{"compound": "ScFeOs2Al2", "space_group": "P-3m1", "system": "(01-11) surface", "method": "r²SCAN", "E_surf [J m⁻²]": 2.12}
{"compound": "V3Cu4 intermetallic", "space_group": "#67", "method": "GGA-PBEsol", "density [g/cm³]": 8.04, "E_hull (compound itself excluded from the hull) [meV per atom]": 23, "N(E_F) [per eV per atom]": 0.70}